{"formula": "diamond cubic Si", "case": "Cu interstitial, charge 0, spin 1/2, about Td symmetry, nucleus: Cu with 10 Si at 2.42 to 2.76 Å, part of the defect and with the most spin", "xc": "DD-PBE0 on HSE06 geometries", "remark": "not checked against measurements; probably depends on the cell's size", "e²Qq/h for ⁶³Cu [MHz]": 0.00}
{"formula": "cubic BN", "sg": "F-43m, No. 216", "case": "Cu replacing B, charge -1, spin 1/2, about Cs symmetry, nucleus: Cu with 4 N at 1.81 to 1.82 Å, part of the defect and with the most spin", "xc": "DD-PBE0 on HSE06 geometries", "remark": "not checked against measurements", "e²Qq/h for ⁶³Cu [MHz]": 72.6}
{"formula": "α-Al2O3", "case": "Cu-N pair (Cu_i–N_O), charge +3, spin 3/2, about C1 symmetry, nucleus: Cu with 5 O at 1.91 to 1.98 Å, 1 N at 1.93 Å and 1 Al at 2.28 Å, part of the defect, 1.93 Å from the atom with the most spin", "xc": "HSE06", "remark": "not checked against measurements", "e²Qq/h for ⁶³Cu [MHz]": 40.0, "asymmetry parameter of the electric-field-gradient (EFG) tensor": 0.03}